Calculated properties

Calculations on a substrate-free Hf0.5Zr0.5O2 film with a thickness of 6 cation layers, cut parallel to the (100) plane of the polar Pca21 crystal (polar axis c, Hf and Zr in alternate planes, 1×2 cell, bare, doped with 2 Nd for Hf and 1 O vacancy per 51 Å² cell, dopants in the outermost cation layer at the face with the lower vacuum level before doping) with r²SCAN+rVV10 (remark: not checked against measurements; the doped film is only metastable) yield an energy of solution of Nd from hexagonal Nd2O3, releasing monoclinic HfO2 of -0.212 eV per Nd and a doping-induced change in the vacuum-level step (face with the higher undoped vacuum level minus face with the lower) of 1.69 eV.